First-principles data

Crystal  Symmetry  System  Method  Remark  Result
CaRu$_{2}$S$_{5}$O  Cm  -  DFT (r2SCAN)  -  unit cell dimension a 6.311 Å; b-axis lattice constant 10.62 Å; unit cell dimension c 4.485 Å; theoretical density 4.627 g/cm³; avg. NN distance r$_{NN}$ 2.149 Å; cell angle beta (conventional cell) 92.11 deg
TiS$_{5}$  Cmcm  -  DFT (LDA)  doubtful: it includes the strain energy of another functional's geometry  ΔE$_{f}$ -0.80 eV/atom
Ta$_{3}$Ni  Pm-3n  -  DFT-PBEsol  -  volume per atom 16.0 Å³ per atom
MoIr3  I4/mmm  -  DFT (r2SCAN)  -  ΔE$_{f}$ -0.25 eV/atom
Ta6NbWC4N4  Fmm2  +2% uniaxial strain along [010]  DFT-PBEsol  -  volume per atom 10.9 Å³ per atom
zinc aluminate spinel  Fd-3m  uniaxially strained by +0.5% along [110]  DFT (r2SCAN)  doubtful  direction-averaged hole mass m$_{h}$ (harmonic mean) 0.937 m_e
NbW$_{5}$Mo$_{6}$  Immm  -  r2SCAN+rVV10  -  N(E) within ~0.4 eV of E$_{F}$ 0.454 states/eV per atom
Ti3Nb  Pmmn  -  DFT (r2SCAN)  -  volume per atom 17.4 Å³ per atom
Sr$_{4}$CaZn  P4/mmm  (001) biaxial strain, ε = -3.6%  r2SCAN+SOC  -  N(E) within ~0.2 eV of E$_{F}$ 1.132 states/eV per atom; strain-induced change in total energy 11.08 meV per atom; average in-plane stress (tensile positive) -1.179 GPa
SrCd$_{2}$Hg$_{6}$  Immm  -  DFT-PBEsol  -  volume per atom 24.7 Å³ per atom
Ga4BPAs4  Imm2  -  vdW-DF3-opt2  -  volume per atom 20.6 Å³ per atom
CsMg$_{4}$SbAs$_{2}$  P4/mmm  -  hybrid DFT (HSE06)  -  calculated minimum direct energy gap 1.598 eV; Hill-averaged shear modulus G$_{H}$ 14.92 GPa; Hill-averaged Young's modulus 37.58 GPa; C$_{11}$ 73.03 GPa; C$_{12}$ 11.16 GPa; C$_{13}$ 9.76 GPa